DFT results

crystal	symmetry	case	theory	remark	formation energy [eV]
ordered Mg0.5Zn0.5SnO3	R3	neutral missing Zn atom (VZn), 40-atom simulation cell, with respect to the elemental phases	DFT-PBE	doubtful: it includes the strain energy of another functional's geometry	6.6
Co1 Ni3 Si8	Pm-3m	neutral missing Si atom (VSi), 24-atom simulation cell, with respect to the elemental phases	DFT (LDA)	-	1.8
GeC	-	neutral C vacancy in a sheet, 32-atom cell, Ge-rich	DFT-PBE	doubtful	3.5
Na3Bi	Fm-3m	neutral Bi vacancy, 32-atom cell, Bi-rich	PBEsol+D3(BJ)	doubtful: it includes the strain energy of another functional's geometry	2.4